Al2BP2As [I-4m2, tetragonal] by r2SCAN → conduction-band effective mass 0.34 m_0
Al3Cu2Ru [P4/mmm, tetragonal], neutral missing ruthenium atom, 24-atom cell, chemical potentials of the pure elements by HSE06 (remark: doubtful: it includes the strain energy of another functional's geometry) → E_form 2.8 eV
ZrS3 [P21/m, monoclinic], silver dopant on a zirconium site, 1 of 8 replaced by HSE06+D3(BJ) (remark: doubtful) → computed largest energy gap near the Fermi level 0.584 eV; vs experiment: undoped ZrS3 (ZrSe3 type, P21/m): optical gap = 2.08 eV (single crystal, indirect exciton gap, E perpendicular to b, optical absorption)
CaAu8Al4 [C2/m], neutral Al interstitial, 26-atom cell by r2SCAN → largest displacement magnitude among host-lattice atoms 0.411 angstrom
monoclinic CaGe2O5, vanadium dopant on a calcium site, 1 of 4 replaced by PBEsol → total magnetization of the cell 2.926 μB, max. atomic spin moment ms 2.193 μB
Y8CP3Se3 [R-3m, rhombohedral] by optB88-vdW → density of states N(E) averaged over approximately EF ± 0.4 eV 0.486 states/eV per atom
TeSe2 [C2/m, monoclinic], two-dimensional crystal, 2-layer by rVV10 → electron affinity 4.4 eV
Al4PAs3 [Amm2, orthorhombic], germanium dopant on a phosphorus site, 1 of 4 replaced by r2SCAN → computed largest energy gap near the Fermi level 1.385 eV, computed gap between the highest occupied and lowest unoccupied levels 0.000 eV
NbTaK2O6 [Cm, monoclinic], neutral missing potassium atom (site 1 of 2), 30-atom host supercell by r2SCAN (remark: doubtful) → total magnetization of the cell 0.500 μB, max. atomic spin moment ms 0.050 μB
(001) Ga3ZnLa surface [P21/m, monoclinic], 5.7 Å thick layer by PBEsol → density of states N(E) averaged over approximately EF ± 0.2 eV 0.369 states/eV per atom
Pd4W [I4/m, tetragonal] by HISS+SOC → computed E_gap 0.0 eV
W2NbTa [F-43m, cubic], zirconium dopant on a niobium site, 1 of 8 replaced by BLYP → density of states N(E) averaged over approximately EF ± 0.4 eV 0.728 states/eV per atom
NbHf2TiO8 [Pmm2, orthorhombic] by SCAN+rVV10 → density of states N(E) averaged over approximately EF ± 0.4 eV 0.133 states/eV per atom
La2CuO4 [Cmce] by BLYP → density of states N(E) averaged over approximately EF ± 0.4 eV 0.155 states/eV per atom
Al5Cu2Ag [Cm, monoclinic], germanium dopant on an aluminum site (next to 3 Ag, 5 Al and 5 Cu), 1 of 15 replaced by PBEsol → density of states N(E) averaged over approximately EF ± 0.4 eV 0.292 states/eV per atom
Cu3Ni3Co11Fe [Cm, monoclinic], pair in the close arrangement by HSE06 (remark: doubtful: it includes the strain energy of another functional's geometry) → defect–defect interaction energy (negative if attractive) -0.457 eV